DFT results

Compound & Symmetry & Case & Functional & Remark & Critical engineering shear strain at the stress peak [%] \\
\hline
Al$_3$Pd$_2$ & P$\bar{3}$m1 & D513 structure, in shear on (10-11) along [-12-10], other stresses relaxed & r2SCAN & not checked against measurements; the indices depend on the axes' setting, which may be turned 180° about c from the usual one; in r2SCAN an instability sets in before the peak & 25.7 \\
Co & Fm$\bar{3}$m & in shear on (111) along [11-2], other stresses relaxed & r2SCAN & not checked against measurements; in PBEsol an instability sets in before the peak & 10.5 \\
Pd2Si & P-62m & Fe2P-type structure, in shear on (11-20) along [0001], other stresses relaxed & PBEsol & not checked against measurements & 15.8 \\
TiSi$_2$ & P6$_2$22 & C40 structure, in shear on (11-21) along [-12-1-3], other stresses relaxed & r2SCAN & not checked against measurements & 24.5 \\
AlCo & Pm$\bar{3}$m & in shear on (001) along [100], other stresses relaxed & RPBE & not checked against measurements & 28 \\
SiC & F$\bar{4}$3m & in shear on (110) along [001], other stresses relaxed & RPBE & not checked against measurements & 26.2 \\
Al$_2$Pt & Fm$\bar{3}$m & fluorite-type structure, in shear on (111) along [1-10], other stresses relaxed & RPBE & not checked against measurements; in r2SCAN an instability sets in before the peak & 11.4 \\
Ru & Fm$\bar{3}$m & in shear on (111) along [-1-12], other stresses relaxed & RPBE & not checked against measurements; in r2SCAN an instability sets in before the peak & 24.5 \\